First-principles data

Compound & System & Functional & Remark & Elastic stiffness coefficient c11 (Voigt notation) [GPa] & Elastic stiffness coefficient c12 (Voigt notation) [GPa] & Elastic stiffness coefficient c13 (Voigt notation) [GPa] & Elastic stiffness coefficient c33 (Voigt notation) [GPa] & Elastic stiffness coefficient c44 (Voigt notation) [GPa] \\
\hline
wurtzite AlN with In on 33.3% of the cation sites & (0001) film at 0% biaxial strain, one quasi-random Al32In16N48 cell, single domain & r²SCAN+rVV10 & not checked against measurements & 328 & 130 & 105 & 333 & 89 \\